Calculated properties

compound & case & method & remark & result \\
\hline
α-cristobalite SiO2(101) with 4.9 NH2 per 100 Å² & etch step (*O)SiF3 + H2O(g) → *OH + SiF3(OH)(g) (H2O breaking the last Si-O back bond; once the site has reacted with 2 HF), 1.63 nm² cell & transition-state theory on rev-vdW-DF2//r2SCAN+rVV10 & r2SCAN+rVV10 missed its lab check on barriers; the surface is metastable, as it has a lower form & log10 reaction rate (s⁻¹ per free site, from gas, 1 Torr, 25 °C) -8.9; log10 reaction rate (s⁻¹ per free site, from gas, 1 Torr, 250 °C) -4.6; log10 reaction rate (s⁻¹ per free site, from gas, 1 Torr, 600 °C) -2.2; common logarithm of the rate coefficient in s⁻¹ for crossing the barrier from the adsorbed state at 25 °C -4.9; common logarithm of the rate coefficient in s⁻¹ for crossing the barrier from the adsorbed state at 250 °C 2.8; common logarithm of the rate coefficient in s⁻¹ for crossing the barrier from the adsorbed state at 600 °C 6.9 \\
Ge(100)-2×1 with the dangling bond of every dimer atom saturated by one H & etch step (*Ge)2(*GeH)GeBr + HCl(g) → (*Ge)2GeBrCl + *GeH2 (HCl breaking the Ge-Ge dimer bond), 1.28 nm² cell & transition-state theory on rev-vdW-DF2//r2SCAN+rVV10 & r2SCAN+rVV10 missed its lab check on barriers; a lower path may exist & log10 reaction rate (s⁻¹ per free site, from gas, 1 Torr, 25 °C) -14.7; log10 reaction rate (s⁻¹ per free site, from gas, 1 Torr, 250 °C) -7.0; log10 reaction rate (s⁻¹ per free site, from gas, 1 Torr, 600 °C) -2.8; common logarithm of the rate coefficient in s⁻¹ for crossing the barrier from the adsorbed state at 25 °C -9.5; common logarithm of the rate coefficient in s⁻¹ for crossing the barrier from the adsorbed state at 250 °C -0.2; common logarithm of the rate coefficient in s⁻¹ for crossing the barrier from the adsorbed state at 600 °C 4.8 \\
hydrogen-terminated silicon (111) with one Si-H bond per top-layer atom & etch step (*Si)SiBr3 + HBr(g) → *SiH + SiBr4(g) (HBr breaking the last Si-Si back bond; once the site has reacted with 2 HBr), 1.15 nm² cell & transition-state theory on r2SCAN+rVV10 & this method missed its lab check on barriers & log10 reaction rate (s⁻¹ per free site, from gas, 1 Torr, 25 °C) -15.1; log10 reaction rate (s⁻¹ per free site, from gas, 1 Torr, 250 °C) -7.2; log10 reaction rate (s⁻¹ per free site, from gas, 1 Torr, 600 °C) -2.8; common logarithm of the rate coefficient in s⁻¹ for crossing the barrier from the adsorbed state at 25 °C -8.7; common logarithm of the rate coefficient in s⁻¹ for crossing the barrier from the adsorbed state at 250 °C 0.4 \\
NH2/NH-terminated β-Si3N4(0001) (6.0 and 6.0 nm⁻², respectively) & reaction N-AlMe(NH2)* + NH3 → N-Al(NH2)2* + CH4 (co-reactant's ligand exchange; following N-H* + AlMe3 → N-AlMe2* + CH4 and then N-AlMe2* + NH3 → N-AlMe(NH2)* + CH4; the grafted Al is bonded to one N and two NH2 of the surface), 1.50 nm² cell & transition-state theory on HSE06-D3(BJ)//r2SCAN+rVV10 & r2SCAN+rVV10 missed its lab check on barriers & log10 reaction rate (s⁻¹ per free site, from the gas, 1 Torr, 100 °C) -13.3; log10 reaction rate (s⁻¹ per free site, from the gas, 1 Torr, 200 °C) -9.9; log10 reaction rate (s⁻¹ per free site, from the gas, 1 Torr, 300 °C) -7.7; log10 reaction rate (s⁻¹ per free site, from the gas, 1 Torr, 400 °C) -6.1; common logarithm of the rate coefficient in s⁻¹ for reaction from the adsorbed state at T = 100 °C -9.1; common logarithm of the rate coefficient in s⁻¹ for reaction from the adsorbed state at T = 200 °C -4.7 \\